Computed values

Calculations on the (0001) facet of ilmenite-type zinc tin trioxide (9.4 Å slab) with DFT-LDA yield an ionisation energy of 7.24 eV.

Calculations on a (101) film of BaCaAsF (about 8 Å thick, orientation given in the ordered crystal's axes, with cadmium in place of the outermost calcium) with DFT (PBEsol) yield an ionisation energy of 4.08 eV.

With DFT-LDA, we obtain for the (100) facet of Ba2Sr2P2O (I4/mmm) (4.8 Å slab) an ionisation energy of 2.56 eV.

Calculations on a sheet of orthorhombic silicon diphosphide (Pnma) (thickness of 2 layers) with r2SCAN+D3(BJ) yield an ionisation energy of 5.79 eV.

With AM05, we obtain for the (010) facet of ordered Ga0.25Al0.75P0.5Sb0.5 (Cm) (8.2 Å slab) an ionisation energy of 4.99 eV.

With r2SCAN meta-GGA, we obtain for a sheet of Pt3SeS5 (remark: doubtful) an ionisation energy of 6.34 eV.

Calculations on a sheet of HfTe5 (Cm) (2 layers) with r2SCAN+D3(BJ) (remark: doubtful) yield an ionisation energy of 4.80 eV.

With DFT (PBEsol), we obtain for the (11-20) facet of RbAu3Si (R3m) (6.8 Å slab) an ionisation energy of 3.79 eV.

With DFT (PBEsol), we obtain for the (100) facet of ZnSeF (C2) (6.8 Å slab) an ionisation energy of 6.43 eV.

Calculations on the (10-10) facet of CdSn3Se4 (R-3m) (6.0 Å slab) with vdW-DF3-opt1 yield an ionisation energy of 4.93 eV.

Calculations on the (110) surface of Sr2OTe (Cmcm) (12.2 Å film) with HSE06 hybrid DFT yield an ionisation energy of 4.79 eV.

Calculations on the (11-20) surface of MgZn3Te4 (P3m1) (8.7 Å film) with DFT (PBEsol) yield an ionisation energy of 5.49 eV.

With HSEsol, we obtain for the (010) facet of CaMnF6 (C2/m) (8.6 Å slab) an ionisation energy of 9.54 eV.

With HSEsol, we obtain for the (010) surface of PbCd2ZnSe4 (Cm) (8.5 Å film) an ionisation energy of 5.72 eV.

With rev-vdW-DF2, we obtain for the (010) facet of CuAl2Se3I (Cm) (5.8 Å slab) an ionisation energy of 5.04 eV.

Calculations on the (010) facet of ScNbO4 (scandium orthoniobate) (C2/c) (5.2 Å slab) with HISS (remark: doubtful: the cells may differ in a second way, such as a distortion that only some of them made, so their differences needn't come from the stated change) yield an ionisation energy of 8.18 eV.